Simulation summary

Al<sub>8</sub>Cu<sub>4</sub>Lu (space group I4/mmm) by r2SCAN, from the Fermi surface -> mean plasma frequency 4.49 eV
IrNi<sub>3</sub>Ge<sub>4</sub> (space group Pm) by r2SCAN, from the Fermi surface -> mean plasma frequency 3.63 eV
NiCo<sub>4</sub>Zr<sub>5</sub> (space group P4/mmm) by r2SCAN, from the Fermi surface -> mean plasma frequency 3.93 eV
ScCo2Ga (space group Fm-3m) by r2SCAN, from the Fermi surface -> mean plasma frequency 3.51 eV
Rh5InGa4 (space group P4/mmm) by r2SCAN, from the Fermi surface -> mean plasma frequency 4.78 eV
Ni<sub>7</sub>Si<sub>3</sub> (space group C2/m) by r2SCAN, from the Fermi surface -> mean plasma frequency 3.78 eV
Co<sub>13</sub>Fe<sub>2</sub> (space group P-1) by r2SCAN, from the Fermi surface -> mean plasma frequency 6.53 eV
orthorhombic Al<sub>6</sub>Mn by r2SCAN, from the Fermi surface -> mean plasma frequency 3.07 eV
SrCo2Al9 (space group P6/mmm) by r2SCAN, from the Fermi surface -> mean plasma frequency 3.37 eV
In<sub>3</sub>Rh<sub>4</sub>Ti (space group Im-3m) by r2SCAN, from the Fermi surface -> mean plasma frequency 3.82 eV
AlIr<sub>3</sub>Lu<sub>2</sub> (space group P6<sub>3</sub>/mmc) by r2SCAN, from the Fermi surface -> mean plasma frequency 2.88 eV
GaRh<sub>3</sub>Sc<sub>2</sub> (space group P-3m1) by r2SCAN, from the Fermi surface -> mean plasma frequency 2.02 eV
Al<sub>3</sub>Ni<sub>2</sub>Gd (space group P6/mmm) by r2SCAN, from the Fermi surface -> mean plasma frequency 3.67 eV
Al<sub>5</sub>Co<sub>6</sub>Ta (space group Cmmm) by r2SCAN, from the Fermi surface -> mean plasma frequency 3.80 eV
Al<sub>9</sub>Ni<sub>2</sub>Rb (space group P6/mmm) by r2SCAN, from the Fermi surface -> mean plasma frequency 3.63 eV
AlZr<sub>2</sub>N MAX phase by r2SCAN, from the Fermi surface -> mean plasma frequency 4.11 eV
Al<sub>7</sub>Ta<sub>6</sub> (space group R-3m) by r2SCAN, from the Fermi surface -> mean plasma frequency 3.64 eV
Zr2Co2Ga (space group P4/mbm) by r2SCAN, from the Fermi surface -> mean plasma frequency 2.77 eV
Al<sub>6</sub>TiHf (space group P4/mmm) by r2SCAN, from the Fermi surface -> mean plasma frequency 4.45 eV
Ti3Rh5 (space group Pbam) by r2SCAN, from the Fermi surface -> mean plasma frequency 3.09 eV
YAl<sub>2</sub> (yttrium dialuminide) (space group Cmmm) by r2SCAN, from the Fermi surface -> mean plasma frequency 4.05 eV
W<sub>8</sub>Ti (space group R-3) by r2SCAN, from the Fermi surface -> mean plasma frequency 6.00 eV
ZnIrHf (space group Pnma) by r2SCAN, from the Fermi surface -> mean plasma frequency 3.72 eV
Al<sub>4</sub>NiCa (space group Cmcm) by r2SCAN, from the Fermi surface -> mean plasma frequency 5.23 eV